Computed values

Calculations on Sc2RuGa [P4/mmm] with r2SCAN meta-GGA yield a mean interband ε2 from 800 to 2500 nm of 24. Calculations on Nb6 Ta1 W1 [P4/mmm, no. 123] with r2SCAN meta-GGA yield a mean interband ε2 from 800 to 2500 nm of 13. With r2SCAN meta-GGA, we obtain for Zr3Pd4Ge2Si2 [Immm] a mean interband ε2 from 800 to 2500 nm of 33. With r2SCAN meta-GGA, we obtain for Co3 Hf4 Ru1 [I4/mmm, no. 139] a mean interband ε2 from 800 to 2500 nm of 19. Calculations on Hf4 Ir3 Pd1 [Pm, no. 6] with r2SCAN meta-GGA yield a mean interband ε2 from 800 to 2500 nm of 34. Calculations on As1 Sc2 Si1 [Cmcm, no. 63] with r2SCAN meta-GGA yield a mean interband ε2 from 800 to 2500 nm of 17. With r2SCAN meta-GGA, we obtain for LaPdAuSn2 [I-4m2] a mean interband ε2 from 800 to 2500 nm of 18. Calculations on Pt1 Ru5 Sc6 [Immm, no. 71] with r2SCAN meta-GGA yield a mean interband ε2 from 800 to 2500 nm of 13. Calculations on Ge1 La1 Mg2 N1 [Cmcm, no. 63] with r2SCAN meta-GGA yield a mean interband ε2 from 800 to 2500 nm of 3.4. With r2SCAN meta-GGA, we obtain for Ge4 Pd2 Sr3 [C2/m, no. 12] a mean interband ε2 from 800 to 2500 nm of 15. Calculations on C1 In1 Sc1 Ti2 [P4/mmm, no. 123] with r2SCAN meta-GGA yield a mean interband ε2 from 800 to 2500 nm of 14. With r2SCAN meta-GGA, we obtain for Ti4AgGaC2 [P63/mmc] a mean interband ε2 from 800 to 2500 nm of 36. Calculations on Ni1 P2 Sc6 [P$\bar{6}$2m, no. 189] with r2SCAN meta-GGA yield a mean interband ε2 from 800 to 2500 nm of 26. With r2SCAN meta-GGA, we obtain for Ge1 Hf1 Ni2 [P6$_{3}$/mmc, no. 194] a mean interband ε2 from 800 to 2500 nm of 23. Calculations on Ge3 Rh3 Sc2 Zr1 [Amm2, no. 38] with r2SCAN meta-GGA yield a mean interband ε2 from 800 to 2500 nm of 23. With r2SCAN meta-GGA, we obtain for Al3 Zn1 Zr2 [P6$_{3}$/mmc, no. 194] a mean interband ε2 from 800 to 2500 nm of 34.